DFT results

α-quartz SiO$_{2}$(0001) (9.7 geminal silanols nm⁻²), band of the bend of OH bonded to Si (mixed with the antisymmetric Si-O stretch of OH bonded to Si; 6 modes per cell) at the reacting site before the step O-H* + HfCl4 → O-HfCl3* + HCl, 1.4 nm² cell / r2SCAN+rVV10 / share of the named motion in the band 76 %